First-principles data

Calculations on Mg3ZnGe4O12 (C2) with rMS-RPBEl (remark: doubtful: it includes the strain energy of another functional's geometry) yield a ΔEf of -1.9 eV/atom.
With HSE06 hybrid DFT, we obtain for BeAlSiPN2 (Cc, no. 9) (remark: doubtful: it includes the strain energy of another functional's geometry) a ΔEf of -0.9 eV/atom.
Calculations on chalcopyrite CuGaS2 with PET-OMAD-S (machine-learned potential) yield a ΔEf of -0.6 eV/atom.
With r2SCAN meta-GGA, we obtain for Ti5Nb (P6/mmm, no. 191) a ΔEf of 0.0 eV/atom.
Calculations on YZnNS (R-3m, no. 166) with DFT-LDA (remark: doubtful: it includes the strain energy of another functional's geometry) yield a ΔEf of -1.2 eV/atom.
Calculations on NbRuRhPt (Pmmm, no. 47) with r²SCAN+SOC yield a ΔEf of -0.6 eV/atom.
Calculations on MgCdHg2S4 (I-42m) with WC (remark: doubtful: it includes the strain energy of another functional's geometry) yield a ΔEf of -0.6 eV/atom.
Calculations on ordered BaLaTe0.5S1.5 (Cm, no. 8) with DFT (PBEsol) yield a ΔEf of -2.0 eV/atom.